optB88-vdW//r2SCAN+rVV10 gives the reaction [C4H10O3P]* + MoOCl4 → Cl* + [C4H10O3P]MoOCl3* at a full inhibitor layer of butylphosphonic acid (bound by BuPO3H2 → PC4H10O3* + ½ H2; 5.4 per nm²), less one molecule per cell, on pristine W(110) (1.48 nm² cell) (remark: not checked against measurements; from a constrained structure, not a true saddle; the reference layer relaxed to a lower form) an energy of the transition state with respect to the separated reactants of -1.45 eV.

harmonic transition-state theory on optB88-vdW//rev-vdW-DF2 predicts that *CH₃CH₂C(O)CHCHCCH + *O → *CH₃CHC(O)CHCHCCH + *OH on Mo(110) (remark: the same calculation in rev-vdW-DF2 missed its lab check on barriers; the barrier may be too low, as DFT didn't follow the whole path) has a log10 of the forward rate coefficient in s⁻¹ per surface site at 200 °C, for unit coverages of the reactants of -3.2, a log10 of the forward rate coefficient in s⁻¹ per surface site at 300 °C, for unit coverages of the reactants of -0.4, a log10 of the forward rate coefficient in s⁻¹ per surface site at 400 °C, for unit coverages of the reactants of 1.6 and a log10 of the backward rate constant in site⁻¹ s⁻¹ at 300 °C and unit coverages of 6.6.

LAK on r2SCAN geometries gives an O atom (bonded to 1 In and 2 Ga; 3.52 Å from the defect) at an O vacancy holding one H (charge +1; as H on metal; the missing O was bonded to 1 In, 1 Ga and 2 Zn; nearest metals Zn at 1.9 Å, Zn at 1.9 Å, In at 2.3 Å, Ga at 2.9 Å and Ga at 3.6 Å) in amorphous In-Ga-Zn oxide (In:Ga:Zn = 1:1:2) (remark: such values missed their lab check; a learned potential made the glass) a ¹⁷O NMR quadrupolar coupling parameter C_Q of 3.64 MHz.

HSE06 ΔSCF on r2SCAN+rVV10 geometries gives a C atom (in C9H24HfN3; bonded to 3 H and C; one of 3 alike) of the adsorbed product of the step O-H* + Hf(NEtMe)4 → O-Hf(NEtMe)3* + HNEtMe on α-cristobalite SiO2(101) with 4.9 single silanols per nm² (coverage 0.61 per nm²) (remark: its lab check passed, but had no case like this; the product may have lower forms) a C 1s binding energy (referenced to the vacuum level of the adsorbate-free surface, calibrated to one measured line) of 289.92 eV.

r2SCAN + T-matrix predicts that substitutional Mn in diamond cubic elemental silicon (neutral, 3 unpaired electrons) (remark: not checked against measurements; leaves out scattering by the defect's spin or reorientation; rough, as its electronic state depends on the k-points; sensitive to a small gap between the defect's levels) has a phonon frequency at the scattering resonance of 1.6 THz.

r2SCAN predicts that an O atom (bonded to 2 In and 2 Zn; 3.86 Å from the defect) at an O vacancy holding one H (charge -1; as H on metal; the missing O was bonded to 1 In, 1 Ga and 1 Zn; nearest metals Zn at 2.0 Å, In at 2.1 Å, Ga at 2.2 Å, Ga at 2.6 Å and Ga at 2.9 Å) in amorphous-phase InGaZnO₄ (remark: such values missed their lab check; a learned potential made the glass; it may ionize in a larger cell; metals trap two of the electrons, and in HSE06 such forms are almost never as stable as charge +1) has a ¹⁷O NMR quadrupolar coupling parameter C_Q of -2.53 MHz and an asymmetry η_Q of the quadrupole coupling tensor of 0.07.

LDA predicts that wurtzite GaN with 12.5% Sc on the cation sublattice (stress-free, one quasi-random Ga42Sc6N48 cell) (remark: not checked against measurements) has a basal-plane static dielectric constant at fixed strain of 10.20 and a static k value along c at fixed strain of 11.60.

ωB97M-V//ωB97X-D3(BJ) predicts that gaseous InHCl2 (name: dichlorohydridoindium) has a proportion of Cl 3p character in the vertically ionised molecular orbital of 83 %, a proportion of H 1s character in the vertically ionised molecular orbital of 13 % and a root-mean-square (RMS) radius of the orbital from which the electron is removed in vertical ionization of 2.0 Å.

rev-vdW-DF2 predicts that the reaction Ti(N(CH3)2)Cp(NH)* → Ti(N(CH3)2)CpN* + H* on N/Ti-terminated TiN(100) has a nitrogen-hydrogen distance in the activated complex (bond being broken) of 1.40 Å, a transition-state imaginary-mode wavenumber with immobile slab atoms, sign dropped of 1429 cm^-1, a Q_ads^TS (Bader, net) of -0.29 e and a zero-point energy correction to the forward activation energy of -0.13 eV.

r2SCAN predicts that O_i defect in amorphous In-Ga-Zn oxide, cation ratio In:Ga:Zn = 2:1:2 (charge -1, with O bonded to Zn at 1.92 Å, In at 2.15 Å, In at 2.53 Å) (remark: a learned potential made the glass) has a QTAIM charge of that O atom of -0.84 e.

r2SCAN-D4//ωB97X-D3(BJ) gives the reactant complex of the gas-phase abstraction Ta((CH3)3CN)(N(CH3)2)3 + H → Ta((CH3)3CN)(CH3NCH2)(N(CH3)2)2 + H2 (doublet) (remark: not checked against measurements) a relative enthalpy at 298 K (vs. separated reactants) of -59.1 kJ mol⁻¹.

LC-ωPBE-D3(BJ)/SMD//B3LYP-D4 with no outer waters predicts that the aqueous equilibrium [Ni(C3H2O4)(H2O)4] + C3H2O4²⁻ ⇌ [Ni(C3H2O4)2(H2O)2]²⁻ + 2 H2O (ligand, in any protonation state: malonate) (remark: the same calculation in ωB97M-V/SMD missed its lab check; the method's mean absolute error on like measurements is 8.8 log units) has a decadic logarithm of the complexation constant at 25 °C of 10.1.

r2SCAN+rVV10 on rev-vdW-DF2 geometries gives an ordered monolayer of the carboxylic acid C7H6O2 (R-COOH → RCOO* + H*, R = phenyl, H* on a surface anion) on bare m-WO₃(001) surface (1.84 molecules per nm², 1 per cell) (remark: this kind of calculation missed its lab check; such changes were mostly too negative; protons moved, so the layer isn't quite the equation's product) a ΔWF upon coating (vacuum-level offset, band bending not included) of -1.80 eV.

r2SCAN+rVV10 gives Ti(OiPr)4 adsorbed on fluorinated monoclinic HfO2(-111), with 18.3 F per nm² (coverage 0.57 per nm², intact) (remark: the surface is metastable, as it has a lower form; a bond of the surface opens) a shortest bond length between an O atom of the adsorbate and an Hf atom of the surface of 2.16 Å, a largest Δr(Ti–O) upon adsorption of 0.142 Å, a largest Δr(C–O) upon adsorption of 0.085 Å and a largest Δr(C–H) upon adsorption of -0.020 Å.

r2SCAN+rVV10//rev-vdW-DF2 gives adsorbed CCHCHCHC on Ir(111) (remark: the same calculation in rev-vdW-DF2 missed its lab check) a formation energy relative to CH₄(g) and H₂(g) of 4.77 eV.

B3LYP-D4/C-PCM gives the second Si–N cleavage intermediate of Si(NH₂)₃-NHSiH₃ (SiN_x cluster model) in aqueous medium with H₂SO₄ as the attacking reagent (3 further explicit waters, etchant at 1 mol/L, its parts already together, associative path; at this point: adduct) a r(Si–N_leaving) of 1.728 Å, a length of the new Si-O bond of 1.652 Å and an entering group–reaction centre–leaving group bond angle of 121 deg.